crystal; functional; remark; hop frequency per pathway along the bottom of the step at 25 °C [s⁻¹]; hop frequency per pathway along the bottom of the step at 100 °C [s⁻¹]; hop frequency per pathway along the bottom of the step at 250 °C [s⁻¹]; hop frequency per pathway along the bottom of the step at 400 °C [s⁻¹]
a single Nb adatom at an A step (with a square microfacet) of Al(111); transition-state theory on r2SCAN+rVV10; "this method missed its lab check on barriers; the adatom is metastable, as it's lower once it enters or rearranges the surface; functionals disagree on its spin"; 49000; 1.8e+06; 1.1e+08; 1.1e+09